DFT results

monoclinic InTaO₄ by r2SCAN0 → calculated VBM–CBM gap 6.59 eV
beryllonite (NaBePO₄) [P2₁/c] by B3LYP → calculated VBM–CBM gap 7.76 eV